Within PBE, hexagonal Hf6AlSiC4 (#187) is found to have a lattice constant a of 3.293 Å and a lattice constant c of 19.16 Å.
Within PBE, MgCdSe2 (P3m1) is found to have a lattice constant a of 4.321 Å, a lattice constant c of 7.013 Å, a density of 4.315 g/cm³, a mean distance to the nearest neighbour of 2.622 Å and a mean distance from Se to its 4 nearest neighbours of 2.642 Å.
Within PBEsol, Rb2TeSe4 (C2/m) is found to have a lattice constant a of 10.84 Å, a lattice constant b of 8.613 Å, a lattice constant c of 5.286 Å, a density of 4.660 g/cm³, a mean distance to the nearest neighbour of 2.764 Å and a β of the conventional cell of 117.5 °.
Within PBE+D3(BJ), Ga4TeSe3 (P3m1) is found to have a lattice constant a of 3.857 Å and a lattice constant c of 15.99 Å.
Al replacing Ge in orthorhombic nickel germanide (sublattice concentration 1/16) was studied in PBE, where its lattice constant a equals 5.403 Å, its lattice constant b equals 3.461 Å, its lattice constant c equals 5.858 Å, its mean distance from the doped site to its 6 nearest neighbours equals 2.466 Å and its change in volume per atom equals -0.285 %.
B replacing Si (next to 1 C) in trigonal SnSi2CGe2 (#156) (doped with 25% boron, biaxially strained by -2% in the ordered crystal's own (0001) plane) was studied in PBEsol, where its lattice constant a equals 3.716 Å, its lattice constant c equals 9.271 Å, its mean distance from the doped site to its nearest neighbour equals 1.561 Å and its change in volume per atom equals -1.352 %.
cubic ordered In0.25Ga0.75Sb (#215) was studied in r2SCAN, where its lattice constant a equals 6.243 Å.
Within PBEsol, cubic Ga4AsN3 (#215) is found to have a lattice constant a of 4.799 Å.
InGaBAs3 (P3m1) was studied in PBE, where its lattice constant a equals 3.953 Å and its lattice constant c equals 9.877 Å.
Within rev-vdW-DF2, rhombohedral GeBiSbTe4 (#160) is found to have a lattice constant a of 4.321 Å and a lattice constant c of 41.33 Å.
Hg replacing In (site 2 of 5) in monoclinic In5AlP6 (#6) (sublattice concentration 1/10) was studied in PBE, where its lattice constant a equals 7.177 Å, its lattice constant b equals 4.143 Å, its lattice constant c equals 10.23 Å, its mean distance from the doped site to its 4 nearest neighbours equals 2.560 Å and its change in volume per atom equals -0.236 %.
Within PBEsol, In2GaAsSb2 (Pmn21) is found to have a lattice constant a of 4.405 Å, a lattice constant b of 13.24 Å and a lattice constant c of 6.240 Å.